Simulation summary

At the r²SCAN+rVV10 level, CaSb2O4 (I4/mmm, no. 139) (species: O2, start: crystal) (remark: the crystal is unstable) shows a mean energy to give off all its O2 of 6.00 eV per molecule.